{"formula": "AgBa2O6Pt", "sg": "I4/m", "xc": "r2SCAN meta-GGA", "N(E_F) including spin-orbit coupling [per eV per atom]": 0.48}
{"formula": "Ta4CrSi3", "sg": "I4/mcm", "xc": "r2SCAN meta-GGA", "N(E_F) including spin-orbit coupling [per eV per atom]": 0.41, "spin-orbit-corrected cohesive energy E_coh [eV per atom]": 6.50}
{"formula": "Sr3Hg2P4", "sg": "C2/m", "xc": "r2SCAN+rVV10", "N(E_F) including spin-orbit coupling [per eV per atom]": 0.05}
{"formula": "Ag4Au4Sn", "sg": "I4/mmm", "xc": "r2SCAN meta-GGA", "N(E_F) including spin-orbit coupling [per eV per atom]": 0.29}
{"formula": "CoNi6Pt", "sg": "P-6m2", "xc": "r2SCAN meta-GGA", "N(E_F) including spin-orbit coupling [per eV per atom]": 1.50, "spin-orbit-corrected cohesive energy E_coh [eV per atom]": 4.64}
{"formula": "EuFrTe3Zn", "sg": "Cmcm", "xc": "r2SCAN+rVV10", "N(E_F) including spin-orbit coupling [per eV per atom]": 0.60}
{"formula": "Co2Se13Ta4", "sg": "C2/m", "xc": "r2SCAN+rVV10", "N(E_F) including spin-orbit coupling [per eV per atom]": 0.08}
{"formula": "Au2Cu2PdZn2", "sg": "C2/m", "xc": "r2SCAN meta-GGA", "N(E_F) including spin-orbit coupling [per eV per atom]": 0.29}
{"formula": "AuIrPdZn3Zr3", "sg": "P-6", "xc": "r2SCAN meta-GGA", "N(E_F) including spin-orbit coupling [per eV per atom]": 0.50}
{"formula": "Cl2HgIn2", "sg": "P21/m", "xc": "r2SCAN+rVV10", "N(E_F) including spin-orbit coupling [per eV per atom]": 0.14}
{"formula": "Fe4Pd5Pt2", "sg": "C2/m", "xc": "r2SCAN meta-GGA", "N(E_F) including spin-orbit coupling [per eV per atom]": 0.61}
{"formula": "BaIrO3", "sg": "P63/mmc", "xc": "r2SCAN meta-GGA", "N(E_F) including spin-orbit coupling [per eV per atom]": 0.46}
{"formula": "IrLa2Ni3Sb4", "sg": "P-4m2", "xc": "r2SCAN meta-GGA", "N(E_F) including spin-orbit coupling [per eV per atom]": 0.53}
{"formula": "C3Cr2Ge3Ta4", "sg": "C2/c", "xc": "r2SCAN meta-GGA", "N(E_F) including spin-orbit coupling [per eV per atom]": 0.43}
{"formula": "Ca3Rh2Sb3", "sg": "Cmcm", "xc": "r2SCAN meta-GGA", "N(E_F) including spin-orbit coupling [per eV per atom]": 0.45}
{"formula": "AlIr2TaY", "sg": "I-4m2", "xc": "r2SCAN meta-GGA", "N(E_F) including spin-orbit coupling [per eV per atom]": 0.88, "spin-orbit-corrected cohesive energy E_coh [eV per atom]": 6.46}
{"formula": "BaBi2In2Sn", "sg": "Pmc21", "xc": "r2SCAN+rVV10", "N(E_F) including spin-orbit coupling [per eV per atom]": 0.40}
{"formula": "InPt6V", "sg": "P4/mmm", "xc": "r2SCAN meta-GGA", "N(E_F) including spin-orbit coupling [per eV per atom]": 0.60}
{"formula": "AsTeZr", "sg": "Immm", "xc": "r2SCAN meta-GGA", "N(E_F) including spin-orbit coupling [per eV per atom]": 0.09}
{"formula": "Bi5Pt2Sr4", "sg": "P2/m", "xc": "r2SCAN+rVV10", "N(E_F) including spin-orbit coupling [per eV per atom]": 0.40}
{"formula": "AmCu3O7RaSr", "sg": "Pmm2", "xc": "r2SCAN meta-GGA", "N(E_F) including spin-orbit coupling [per eV per atom]": 0.36}
{"formula": "YSbAs2", "sg": "Pm", "xc": "r2SCAN+rVV10", "N(E_F) including spin-orbit coupling [per eV per atom]": 0.04}
{"formula": "GeN2SnV4", "sg": "P-6m2", "xc": "r2SCAN meta-GGA", "N(E_F) including spin-orbit coupling [per eV per atom]": 0.65}
{"formula": "Al2Fe9Ta", "sg": "P4/mmm", "xc": "r2SCAN meta-GGA", "N(E_F) including spin-orbit coupling [per eV per atom]": 0.39, "spin-orbit-corrected cohesive energy E_coh [eV per atom]": 4.76}